Computed values

With optB88-vdW//rev-vdW-DF2, we obtain for the reaction NiCp2* → Ni(Cp)* + (Cp)* on Ni/Si-terminated NiSi(010) (axes b < a < c) (remark: this method puts whole depositions too far uphill) a ΔE of reaction with adsorbates at infinite separation of -2.41 eV. Calculations on the reaction Ir(cod)(Cp)* + O* → Ir(cod)* + cyclo[CH(O)CHCHCHCH]* on Ir(100) (cod: 1,5-cyclooctadiene) with optB88-vdW//rev-vdW-DF2 (remark: this method puts whole depositions too far uphill) yield a ΔE of reaction with adsorbates at infinite separation of -3.20 eV. With RPBE//rev-vdW-DF2, we obtain for the reaction CH3CH2OH* → CH2CH2OH* + H* on Rh(111) precovered with 1.9 (MeCp) per nm² (1.57 nm² cell) (remark: not checked against measurements) a ΔE of reaction with adsorbates at infinite separation of 0.45 eV. Calculations on the reaction CH3C(CH)OH* → CH3C(CH)O* + H* on Co/Si-terminated CoSi2(110) with r2SCAN+rVV10//rev-vdW-DF2 (remark: not checked against measurements) yield a ΔE of reaction with adsorbates at infinite separation of -0.86 eV. With RPBE//rev-vdW-DF2, we obtain for the reaction cyclo[C(CHC)CCHCHCH]* → cyclo[C(CH)CCHCHCH]* + C* on Al-terminated Ni2Al3(10-11) (remark: not checked against measurements) a ΔE of reaction with adsorbates at infinite separation of -0.15 eV. Calculations on the elementary step *SiH2CH3 → *SiHCH3 + *H on the Si/Ti-terminated (131) facet of TiSi2 (C54 structure, a < b < c) with rev-vdW-DF2 (remark: not checked against measurements) yield a ΔE of reaction with adsorbates at infinite separation of -0.06 eV. With r2SCAN+rVV10, we obtain for the etch step *OH + *OH → *O + H2O(g) (H2O forming from OH and a neighbouring OH; once the site has reacted with 2 HBr) on clean alpha-Al2O3 (1-102) (computational cell spanning 1.22 nm² in the surface plane) (remark: not checked against measurements; the initial surface may have a lower form) a ΔEr (final state: separated products) of 3.02 eV and an E(adsorbed products) − E(reactants), before desorption of 1.43 eV. Calculations on the ligand transfer F* + In(CH3)3 → CH3* + InF(CH3)2, which hands CH3 to a top Zr atom (originally bonded to 6 F) on β-ZrF4(-111) (1.80 nm² cell) with rev-vdW-DF2//r2SCAN+rVV10 (remark: not checked against measurements) yield a reaction energy ΔE = E(separated products) − E(separated reactants) of 1.13 eV, a reaction energy before product desorption, relative to the separated reactants of -0.71 eV and a desorption energy of the volatile product of 1.83 eV. With HSE06-D3(BJ)//r2SCAN+rVV10, we obtain for the etch step (*Ge)(*Si)SiCl2 + Cl2(g) → (*Ge)SiCl3 + *SiCl (Cl2 breaking the Si-Si back bond; once the site has reacted with 1 Cl2; Ge in place of one of the site's Si neighbours) on Si(100)-2×1 with the dangling bond of every dimer atom saturated by one Cl (computational cell spanning 1.18 nm² in the surface plane) (remark: not checked against measurements; includes the strain of a crowded layer) a product energy minus the sum of the isolated reactant energies of -2.40 eV and an E(product) − E(separated reactants) at the best site found of -2.65 eV. With RPBE//rev-vdW-DF2, we obtain for the reaction AlH(CH3)2* → AlH(CH3)* + CH3* on Al/Cu-terminated η2-CuAl(001) (axes b < c < a) (remark: this method puts whole depositions too far uphill) a ΔE of reaction with adsorbates at infinite separation of -0.43 eV. Calculations on the reaction SiH2Cl* → SiHCl* + H* (decomposition of an adsorbed fragment; the group's H moves to a surface Ge atom that is two bonds from its site, and its Si atom bonds to a surface Ge atom that is two bonds from its site) at the two atoms of one dimer (Ge-SiH2Cl and Ge-Cl) on otherwise clean Ge(001)-2×1 with its in-plane lattice constant strained by −3.0% (cell cross-section 2.41 nm² parallel to the surface) with RPBE//r2SCAN+rVV10 (remark: not checked against measurements; a state with two lone dangling bonds may have a lower, spin-polarized form) yield a reaction energy of 0.43 eV. Calculations on the reaction Ni(cyclo[C(CHCH3)CHCHCHCH])(EtCp)* → Ni(EtCp)* + cyclo[C(CHCH3)CHCHCHCH]* on Al-terminated NiAl(100) with rev-vdW-DF2 (remark: this method puts whole depositions too far uphill; a bond is so stretched that an adsorbate may be little more than its pieces) yield a ΔE of reaction with adsorbates at infinite separation of -0.78 eV.